Calculated properties

Formula	Symmetry	Theory	Remark	ΔE_f [eV per atom]	lab value
Sr3Zn2P4	C2/m	LDA	doubtful: it includes the strain energy of another functional's geometry	-0.90	-
orthorhombic ordered MoSi0.5Ge0.5	Cmmm	PBEsol	-	0.01	-
orthorhombic WRu2Cu	Ama2	MACE-MPA-0 (machine-learned potential)	-	0.11	-
TaMoZnPt	Pmmm	r2SCAN	-	-0.29	-
rhombohedral NaAlSn2O6	R3	MACE-MPA-0 (machine-learned potential)	-	-2.12	-
tetragonal CuAuIn4	P4/mmm	HSE06	-	-0.16	-
monoclinic ordered Ga0.25Al0.75As0.5P0.25Sb0.25	Cm	optPBE-vdW	-	-0.43	-
HfMoSi	Ima2	OFR2	-	-0.54	-
ScAgTe2	R3m	r2SCAN+D3(BJ)	-	-0.92	-
NbCu3	P4/mmm	PBEsol	-	0.05	-
tetragonal BaHgIn3	I-4m2	HSE06	-	-0.45	-
trigonal Co2In3	P-3m1	HSE06	doubtful	0.00	-
Cd2Si2PSb2As	C2	MACE-MPA-0 (machine-learned potential)	-	-0.03	-
tetragonal CaSi2Al2	P4/nmm	PBEsol	-	-0.20	-
rhombohedral ordered IrPTe0.75S0.25	R3	LDA	-	-0.59	-
tetragonal MoPb2	I4/mcm	r2SCAN	-	0.36	-
post-perovskite MgGeO3	Cmcm	r2SCAN+D3(BJ)	-	-2.27	MgGeO3 (phase not stated): formation enthalpy -1208.3 kJ/mol, or -2.5046 eV/atom (298 K)
monoclinic ordered CuAlSe0.5S1.5	Pm	optPBE-vdW	-	-0.78	-
monoclinic Ni2GeO6	C2/m	rVV10	-	-1.10	-
orthorhombic Cs2AuAs	Cmcm	WC	doubtful: it includes the strain energy of another functional's geometry	-0.53	-
triclinic Cd2Mg3ZnSe6	P1	PBEsol	-	-0.90	-
monoclinic Ba2Ca4Sr3Mg3	C2/m	PBEsol	-	-0.02	-
Ta2WCN2	Amm2	SCAN	doubtful: it includes the strain energy of another functional's geometry	-0.87	-
CaCdPH	R-3m	PBEsol	-	-0.61	-
tetragonal KNa2BN2	I4/mmm	WC	-	-0.53	-
monoclinic Mg2C3	C2/m	PBEsol	-	0.21	Mg2C3 (Pnnm): formation enthalpy 79.5 kJ/mol (298 K)
orthorhombic ordered In0.5Ga0.5N	Pmc21	PET-MAD-S 1.6 (machine-learned potential)	-	-0.37	-
Au2MgZn	P4/mmm	LDA	-	-0.46	-
TiZn2Sn	P4/mmm	PET-OMAD-S (machine-learned potential)	-	-0.25	-
orthorhombic PbTi2SnO6	Amm2	SevenNet-l3i5 (machine-learned potential)	-	-2.32	-
tetragonal Ni3InAl2	P4/mmm	optB88-vdW	-	-0.47	-
trigonal ordered Sn0.25Ge0.75C2	P3m1	HSE06	doubtful: it includes the strain energy of another functional's geometry	1.04	-